Calculated properties

Formula, Case, Functional, Remark, "Core-level Ga 2p3/2 binding energy (from the vacuum level of the adsorbate-free surface, calibrated to one measured line) [eV]"
pristine GaN (10-10) facet, "surface Ga atom (bonded to 3 N, and to Cl of the adsorbate; 0.1 Å below the adsorbate-free surface's top heavy atom; Ga-N 1.89 to 1.99 Å, Ga-adsorbate Cl 2.25 Å; one of 2 alike) beside intact adsorbed TaCl5, coverage 1.01 × 10¹⁴ cm⁻²", HSE06 ΔSCF on r2SCAN+rVV10 geometries, "its lab check passed, but had no case like this; partly dissociated, with a bond stretched by over 18%; its calibration, in a metal, may not carry over", 1122.51
bare β-Ga2O3(010), "surface Ga atom (bonded to 3 O, and to Cl of the adsorbate; level with the adsorbate-free surface's top heavy atom) beside intact adsorbed MoO2Cl2, coverage 0.73 per nm²", HSE06 ΔSCF on r2SCAN+rVV10 geometries, "its lab check passed, but had no case like this; the surface is metastable, as it has a lower form; its calibration, in a metal, may not carry over; at best metastable, as a reacted form is lower", 1123.29